Si39C41 (space group Pm) / r²SCAN / bulk modulus 230 GPa
As2HgIn (space group #115) / r2SCAN+rVV10 / bulk modulus 56 GPa
Na7CaSi8O7N9 (space group P1) / r2SCAN+rVV10 / bulk modulus 119 GPa
AsCa2Se3Th2 (space group #139) / r2SCAN+rVV10 / bulk modulus 82 GPa
Lu3NbO36Ta12 (space group #6) / r²SCAN / bulk modulus 141 GPa
AgInS2 (space group Pna21) / r2SCAN+rVV10 / bulk modulus 61 GPa; vs measured: AgInS2 (chalcopyrite, I-42d): bulk modulus = 54.1 GPa
Mn3V3O8 (space group P1) / r²SCAN / bulk modulus 170 GPa
AgNa3Pd12 (space group #229) / r²SCAN / bulk modulus 120 GPa